{"compound": "monoclinic Sr4GaGe", "space_group": "Cm, monoclinic", "system": "no spin", "method": "r²SCAN", "D_calc [g/cm³]": 3.52, "D(EF) [per eV per atom]": 0.723}
{"compound": "orthorhombic GaTeI", "space_group": "Pnnm, orthorhombic", "measured": "GaTeI (phase not stated): density = 4.75 g/cm³", "method": "r²SCAN+rVV10", "D_calc [g/cm³]": 5.18, "energy above the lowest-energy combination of other phases [meV/atom]": -29, "cohesive energy (E_coh) [eV/atom]": 2.81}
{"compound": "IrICl2", "space_group": "C2/m", "method": "r²SCAN+rVV10", "D_calc [g/cm³]": 6.30, "energy above the lowest-energy combination of other phases [meV/atom]": 7, "cohesive energy (E_coh) [eV/atom]": 3.49}
{"compound": "monoclinic RbSeO2F", "space_group": "Cc, monoclinic", "method": "r²SCAN", "D_calc [g/cm³]": 3.93, "energy above the lowest-energy combination of other phases [meV/atom]": -37, "cohesive energy (E_coh) [eV/atom]": 3.63}
{"compound": "layered perovskite Sr2MoO4", "space_group": "I4/mmm, tetragonal", "method": "r²SCAN+rVV10", "D_calc [g/cm³]": 5.66, "energy above the lowest-energy combination of other phases [meV/atom]": -6, "cohesive energy (E_coh) [eV/atom]": 5.85, "D(EF) [per eV per atom]": 0.14}
{"compound": "monoclinic KNH2", "space_group": "P21/m, monoclinic", "measured": "density = 1.62 g/cm³", "method": "r²SCAN+rVV10", "D_calc [g/cm³]": 1.80, "energy above the lowest-energy combination of other phases [meV/atom]": -102, "cohesive energy (E_coh) [eV/atom]": 3.05}
{"compound": "hexagonal CaHg2", "space_group": "P6/mmm, hexagonal", "method": "r²SCAN", "D_calc [g/cm³]": 9.69, "energy above the lowest-energy combination of other phases [meV/atom]": -37, "cohesive energy (E_coh) [eV/atom]": 1.53, "D(EF) [per eV per atom]": 0.42}
{"compound": "rhombohedral TlCrS2", "space_group": "R-3m, rhombohedral", "method": "r²SCAN", "D_calc [g/cm³]": 6.41, "energy above the lowest-energy combination of other phases [meV/atom]": 17, "cohesive energy (E_coh) [eV/atom]": 3.70}
{"compound": "hexagonal Ra2ZnSi", "space_group": "P63/mmc, hexagonal", "method": "PBEsol", "D_calc [g/cm³]": 6.09, "D(EF) [per eV per atom]": 0.67}
{"compound": "trigonal RbFeCoH6", "space_group": "P3m1, trigonal", "system": "no spin", "method": "r²SCAN", "D_calc [g/cm³]": 2.63, "cohesive energy (E_coh) [eV/atom]": 2.60}
{"compound": "trigonal SiPCl", "space_group": "P3m1, trigonal", "method": "r²SCAN+D4", "D_calc [g/cm³]": 2.31, "energy above the lowest-energy combination of other phases [meV/atom]": 23}
{"compound": "trigonal ZnTe", "space_group": "P-3m1, trigonal", "measured": "ZnTe (F-43m): density = 5.64 g/cm³ (300 K), cohesive energy = 2.28 eV per atom (printed per chemical bond, four bonds per atom pair)", "method": "r²SCAN+rVV10", "D_calc [g/cm³]": 5.67, "cohesive energy (E_coh) [eV/atom]": 2.52}
{"compound": "cubic NaH", "space_group": "Fm-3m, cubic", "measured": "density = 1.39 g/cm³ (cubic)", "method": "rev-vdW-DF2", "D_calc [g/cm³]": 1.43, "energy above the lowest-energy combination of other phases [meV/atom]": -252}
{"compound": "BaSr2TeO6", "space_group": "P21/c", "method": "r²SCAN", "D_calc [g/cm³]": 5.94, "energy above the lowest-energy combination of other phases [meV/atom]": 8, "cohesive energy (E_coh) [eV/atom]": 5.05}
{"compound": "tetragonal BaAgCuS2", "space_group": "I-4m2, tetragonal", "method": "r²SCAN", "D_calc [g/cm³]": 5.89, "energy above the lowest-energy combination of other phases [meV/atom]": 92, "cohesive energy (E_coh) [eV/atom]": 3.96}
{"compound": "rhombohedral MoBe4C3", "space_group": "R-3m, rhombohedral", "method": "r²SCAN", "D_calc [g/cm³]": 4.57, "energy above the lowest-energy combination of other phases [meV/atom]": 89, "cohesive energy (E_coh) [eV/atom]": 5.63, "D(EF) [per eV per atom]": 0.10}
{"compound": "trigonal KCdAs3O6", "space_group": "P3, trigonal", "method": "r²SCAN", "D_calc [g/cm³]": 4.15, "cohesive energy (E_coh) [eV/atom]": 3.86}
{"compound": "cubic UB6", "space_group": "Pm-3m, cubic", "method": "r²SCAN", "D_calc [g/cm³]": 7.35, "energy above the lowest-energy combination of other phases [meV/atom]": 40, "cohesive energy (E_coh) [eV/atom]": 6.48, "D(EF) [per eV per atom]": 0.60}
{"compound": "wurtzite LiCl", "measured": "LiCl (Fm-3m): cohesive energy = 3.4 eV per atom; LiCl (rock salt, Fm-3m): density = 2.068 g/cm³ (295 K, X-ray density)", "method": "r²SCAN", "D_calc [g/cm³]": 1.72, "energy above the lowest-energy combination of other phases [meV/atom]": -2016, "cohesive energy (E_coh) [eV/atom]": 3.51}
{"compound": "trigonal NiZrSe2", "space_group": "P3m1, trigonal", "method": "r²SCAN", "D_calc [g/cm³]": 6.54, "energy above the lowest-energy combination of other phases [meV/atom]": 76, "cohesive energy (E_coh) [eV/atom]": 4.96, "D(EF) [per eV per atom]": 0.03}
{"compound": "orthorhombic YThB2N2", "space_group": "Pmma, orthorhombic", "method": "r²SCAN", "D_calc [g/cm³]": 8.07, "energy above the lowest-energy combination of other phases [meV/atom]": 32, "cohesive energy (E_coh) [eV/atom]": 6.72, "D(EF) [per eV per atom]": 0.17}
{"compound": "fergusonite YNbO4", "space_group": "C2/c, monoclinic", "measured": "density = 5.57 g/cm³ (β-fergusonite, calculated from cell)", "method": "r²SCAN+rVV10", "D_calc [g/cm³]": 5.58, "energy above the lowest-energy combination of other phases [meV/atom]": -118, "cohesive energy (E_coh) [eV/atom]": 7.27}
{"compound": "orthorhombic Br", "space_group": "Cmcm, orthorhombic", "measured": "Br2 (solid, Cmce): density = 4.05 g/cm³ (solid)", "method": "rev-vdW-DF2", "D_calc [g/cm³]": 4.25}
{"compound": "LuBeF5", "space_group": "Pnma", "method": "r²SCAN", "D_calc [g/cm³]": 4.52, "cohesive energy (E_coh) [eV/atom]": 5.73}